| crystal | case | method | remark | stable charge state across the Si<sub>0.25</sub>Ge<sub>0.75</sub> band gap [e] |
|---|---|---|---|---|
| Ge dangling bond (backed by two Ge and one Si) with added F near the interface of SiO2 on relaxed Si0.25Ge0.75(001) | 0.5 Å into the Si0.25Ge0.75 from interface 2 | r²SCAN | one site in one model; shallow levels aren't counted; a lower structure may be missing | 0.00 |